DFT results

When an intermetallic EuCdSn(10-10) slab [P6_3mc] (4.2 Å film) is calculated with r²SCAN, the net magnetization is 2.4 μB per atom.
When intermetallic U2Pt2In [P4/mbm] is calculated with PBEsol+D3(BJ)-ATM (remark: not the ground state), the net magnetization is 0.6 μB per atom.